{"formula": "Fe4CoBe2Si", "sg": "I4/mcm, No. 140", "xc": "r²SCAN", "maximum local magnetic moment [μ_B]": 2.61, "magnetization [T]": 1.58, "absolute DOS spin polarization at E_F [%]": 52, "ferromagnetic stabilization energy relative to the lowest competing magnetic order [meV per magnetic atom]": 96}
{"formula": "MnAl4O8", "sg": "P2_1/c, No. 14", "xc": "HSE06", "maximum local magnetic moment [μ_B]": 2.57, "magnetization [T]": 0.00, "ferromagnetic stabilization energy relative to the lowest competing magnetic order [meV per magnetic atom]": -19}